r2SCAN run on Ti3ZnAl (space group Cmmm) finished: formation energy = -0.30 eV/atom
r2SCAN run on NaLi3(BF4)4 (space group P2/m) finished: formation energy = -3.17 eV/atom
r2SCAN run on hexagonal SnRh (space group P-62m, no. 189) finished: formation energy = -0.49 eV/atom
r2SCAN run on hexagonal Hg3K2Se (space group P-62m, no. 189) finished: formation energy = -0.55 eV/atom
r2SCAN run on cubic PbPtMg (space group F-43m, no. 216) finished: formation energy = -0.53 eV/atom
PBEsol run on trigonal BiSbTe2 (space group P3m1, no. 156) finished: formation energy = -0.16 eV/atom
r2SCAN+rVV10 run on orthorhombic NbY2O4N (space group Pnma, no. 62) finished: formation energy = -3.21 eV/atom
r2SCAN run on orthorhombic NbGaPb2O6 (space group Cmc21, no. 36), spin polarisation off finished: formation energy = -2.05 eV/atom
HSE06+D3 run on hexagonal MoWSe2S2 (space group P-6m2, no. 187) finished: formation energy = -0.79 eV/atom
r2SCAN+rVV10 run on rhombohedral Bi2CdSe (space group R-3m, no. 166) finished: formation energy = -0.29 eV/atom
r2SCAN run on orthorhombic TaScHo2O7 (space group Imma, no. 74) finished: formation energy = -3.70 eV/atom
r2SCAN run on SbAsF6 (space group Fdd2) finished: formation energy = -2.37 eV/atom